DFT results

We ran r²SCAN on a sheet of YCl3 and found that its CBM depth below vacuum is 3.12 eV.
When a sheet of InTe is calculated with WC, the CBM depth below vacuum is 3.73 eV.
When a sheet of SnO (+1.6% in-plane biaxial strain) is calculated with PBEsol, the CBM depth below vacuum is 3.02 eV.
We ran r²SCAN on a sheet of BiScSTe2 (+1% in-plane biaxial strain) (remark: doubtful) and found that its CBM depth below vacuum is 5.17 eV.
When a sheet of BiOI (ε = +3% along the shortest lattice translation, zero transverse strain) is calculated with RPBE, the CBM depth below vacuum is 4.62 eV.
We ran HSE06 on a sheet of SnAs2Se4 (remark: doubtful: the step to a band edge, which was taken from another method's bands, may not hold here) and found that its CBM depth below vacuum is 4.66 eV.
We ran PBEsol on a sheet of SnZrF6 (-1% in-plane biaxial strain) and found that its CBM depth below vacuum is 2.02 eV.
We ran HSE06@PBE on a sheet of Ga2SeS (remark: doubtful) and found that its CBM depth below vacuum is 3.52 eV.
When a sheet of GeBi2Te4 (-1% in-plane biaxial strain) is calculated with HSEsol (remark: doubtful), the CBM depth below vacuum is 4.64 eV.
We ran PBE on a sheet of ZrSnS4 and found that its CBM depth below vacuum is 6.28 eV.
We ran PBE on a sheet of HfZrS4 (εyy = +3%, other strain components zero, y in-plane and ⊥ shortest lattice vector) and found that its CBM depth below vacuum is 5.20 eV.
We ran SCAN on a sheet of ZnAl2S4 and found that its CBM depth below vacuum is 3.33 eV.
When a sheet of InSbSe2Te is calculated with optB86b-vdW (remark: doubtful), the CBM depth below vacuum is 5.16 eV.
When a sheet of TiSSe is calculated with HSEsol (remark: doubtful), the CBM depth below vacuum is 5.54 eV.
We ran PBE0@PBE on a sheet of Hf2ZrSe6 (+3% in-plane biaxial strain) and found that its CBM depth below vacuum is 4.20 eV.
We ran SCAN on a sheet of GeS2 and found that its CBM depth below vacuum is 4.11 eV.
When a sheet of ScSbSeTe2 is calculated with LDA (remark: doubtful), the CBM depth below vacuum is 4.19 eV.
We ran HSE03 on a sheet of SnNiBr4 and found that its CBM depth below vacuum is 4.23 eV.
We ran HSE06@PBE on a sheet of Sb2SeTe2 (+0.5% in-plane biaxial strain) (remark: doubtful) and found that its CBM depth below vacuum is 4.11 eV.
We ran HSE06@PBE on a sheet of In3GaTe4 and found that its CBM depth below vacuum is 3.94 eV.
We ran HSE06@PBE on a sheet of W2MoS5Se (remark: doubtful) and found that its CBM depth below vacuum is 3.66 eV.
We ran r²SCAN on a sheet of ZnSnCl6 and found that its CBM depth below vacuum is 4.64 eV.
When a sheet of GeSe is calculated with PBE, the CBM depth below vacuum is 3.39 eV.
When a sheet of Hf2Ti2S4TeSe3 (+1.5% uniaxial strain along a shortest lattice vector, other dimensions held) is calculated with revPBE (remark: doubtful), the CBM depth below vacuum is 5.24 eV.